DFT results

[SevenNet-l3i5 (machine-learned potential)] W2MoSi6 (C222), (001) surface, 13.3 Å film: surface energy per unit area = 1.36 J/m²
[PBE] (010) TiVO₄ surface (Pc), film thickness 4.6 Å (remark: doubtful: it includes the strain energy of another functional's geometry): surface energy per unit area = 0.72 J/m²
[PBEsol] (112̄0) TaSiC₂ surface (P6₃mc), film thickness 4.8 Å: surface energy per unit area = 2.01 J/m²
[optB88-vdW] TaNbAl6 (C2/m), (010) surface, 3.9 Å film (remark: doubtful: it includes the strain energy of another functional's geometry): surface energy per unit area = 2.03 J/m²
[r²SCAN] PdAl2 (Fm-3m), (311) surface, 3.6 Å film: surface energy per unit area = 1.63 J/m²
[PBEsol] (110) TiNbGe₄ surface (F222), film thickness 4.3 Å: surface energy per unit area = 1.50 J/m²
[PBE] (112̄0) Ga₃AlAs₂Sb₂ surface (P3m1), film thickness 6.3 Å: surface energy per unit area = 0.44 J/m²
[PET-OMat-S (machine-learned potential)] (100) Si₃C surface (Pmn2₁), film thickness 10.0 Å: surface energy per unit area = 1.22 J/m²
[PBE] MgZnO2 (P3m1), (11-20) surface, 4.9 Å film: surface energy per unit area = 1.13 J/m²
[PBEsol] (010) Li₂TaNbO₆ surface (Amm2), film thickness 13.1 Å: surface energy per unit area = 0.19 J/m²
[PET-OMAD-S (machine-learned potential)] (010) HfTa₂C₃ surface (Immm), film thickness 4.5 Å: surface energy per unit area = 1.84 J/m²
[PBEsol] (100) ZrNiSi₂ surface (Pmn2₁), film thickness 9.6 Å: surface energy per unit area = 1.58 J/m²
[PBE] (101̄0) TiCrP surface (P6̄2m), film thickness 5.5 Å (remark: doubtful): surface energy per unit area = 2.49 J/m²
[PBEsol] (001) Cr₂VAs₂I₂ surface (C2/m), film thickness 18.4 Å: surface energy per unit area = 0.10 J/m²
[rSCAN] (110) rock-salt KCl surface (Fm3̄m), film thickness 8.8 Å (remark: doubtful: it includes the strain energy of another functional's geometry): surface energy per unit area = 0.29 J/m²; vs expt.: KCl (Fm-3m): surface energy 0.11 J/m² (298 K)
[LDA] (110) chalcopyrite CuGaSe₂ surface, film thickness 5.9 Å: surface energy per unit area = 0.55 J/m²
[r²SCAN] Ag2PdO2 (Immm), (010) surface, 11.4 Å film: surface energy per unit area = 0.94 J/m²
[LDA] Bi2Sb2Se3Te3 (C2/m), (010) surface, 8.4 Å film (remark: doubtful: it includes the strain energy of another functional's geometry): surface energy per unit area = 0.60 J/m²
[MACE-MPA-0 (machine-learned potential)] (112̄0) Pb₂STe surface (R3̄m), film thickness 4.4 Å: surface energy per unit area = 0.14 J/m²
[r2SCAN+SOC] (010) Sc₂InN₃ surface (Immm), film thickness 6.9 Å (remark: doubtful: it includes the strain energy of another functional's geometry): surface energy per unit area = 1.18 J/m²
[PBEsol] Si2CGe (R3m), (11-20) surface, 8.8 Å film: surface energy per unit area = 1.17 J/m²
[PBE] Co2Al5 (C2/m), (100) surface, 4.2 Å film: surface energy per unit area = 1.73 J/m²
[PBEsol] (100) GaAl₂P₃ surface (Imm2), film thickness 5.8 Å: surface energy per unit area = 1.02 J/m²
[r²SCAN] (010) RuIrO₄ surface (Cmmm), film thickness 6.3 Å: surface energy per unit area = 1.52 J/m²